gaseous Si(NMe2)3(NEtMe), name: tris(dimethylamino)(ethylmethylamino)silane by ωB97M-V without VV10//ωB97X-D3(BJ) -> total dipole moment 0.09 D